Simulation summary

When a (0001)-oriented surface of Fe₃Ni (#166) (4.0 Å film) is calculated with HSE, the theoretical band-gap energy is 0.0 eV.
When a neutral Rh-on-Ru antisite in RuRh2Co (P4/mmm) (32-atom cell) is calculated with r²SCAN, the mean radial displacement of the defect's first coordination shell (positive outward) is 0.012 Å and the largest atomic shift in the host crystal is 0.016 Å.